{"compound": "amorphous oxide with a metal composition of In:Ga:Zn = 1:2:1", "system": "36 Ga atoms, undefected host, quenched structure no. 6", "method": "r2SCAN", "remark": "not checked against measurements; a learned potential made the glass", "mean initial-state Ga 1s binding-energy shift (of the 30 bonded to 4 O, relative to the mean of all) [eV]": 0.03, "mean initial-state Ga 1s binding-energy shift (of the 6 bonded to 5 O, relative to the mean of all) [eV]": -0.13}
{"compound": "dissociation of adsorbed Cp into adsorbed cyclo[CCHCHCHCH] and an adsorbed H atom on the Al-terminated Ni2Al3(10-11) surface", "method": "optB88-vdW//rev-vdW-DF2", "remark": "not checked against measurements", "reaction energy (each species adsorbed separately) [eV]": -0.01}
{"compound": "amorphous oxide with a metal composition of In:Ga:Zn = 1:4:1", "system": "Ga atom (with a share of the trapped electrons; neighbours O at 1.89, 1.89 and 1.99 Å; nearest metal Ga at 2.43 Å; 1.57 Å from the defect) at an O vacancy (charge 0; the missing O was bonded to 3 Ga; nearest metals Ga at 1.5 Å, Ga at 1.6 Å, Ga at 2.6 Å, Ga at 3.5 Å and Zn at 3.5 Å)", "method": "r2SCAN", "remark": "not checked against measurements; a learned potential made the glass; with the core hole its sign may differ", "initial-state Ga 1s binding-energy shift (relative to its element's mean in the defect-free film) [eV]": 0.24, "initial-state Ga 1s binding-energy shift (relative to the same atom without the defect) [eV]": -0.11}
{"compound": "amorphous InGaO_x (In/Ga = 1/1)", "system": "Ga atom (neighbours O at 1.81, 1.83, 1.85 and 1.87 Å; nearest metal Ga at 2.95 Å; 2.35 Å from the defect) at interstitial H (charge +1; as a hydroxyl; nearest metals Ga at 2.3 Å, Ga at 2.4 Å, Ga at 2.7 Å, Ga at 2.8 Å and In at 2.9 Å)", "method": "HSE06 on r²SCAN geometries", "remark": "such values missed their lab check; a learned potential made the glass", "quadrupole coupling C_Q of ⁷¹Ga [MHz]": -17.0, "field-gradient asymmetry η": 0.52}